Compound & Space group & Theory & Calculated band gap [eV] \\
\hline
Na$_2$ZnSi$_2$O$_6$ & Fdd2, orthorhombic & DD-r2SCANH with spin-orbit coupling & 8.37 \\
KInO$_2$ & R$\bar{3}$m, rhombohedral & DD-r2SCANH with spin-orbit coupling & 5.04 \\